Simulation summary

According to rev-vdW-DF2, trigonal VS<sub>2</sub> (space group P-3m1, no. 164) has a mean density of states in a window of roughly ±0.2 eV centred on E<sub>F</sub> of 0.689 states/eV per atom and a Fermi-surface average of v<sub>F</sub> of 3.389 10⁵ m/s.
At the LDA level, KLiMn3O6 (space group C2) (remark: doubtful: the run may have ended in a false, metastable or unconverged electronic or spin state) shows a highest spin magnetic moment among all atomic sites of 3.437 μB.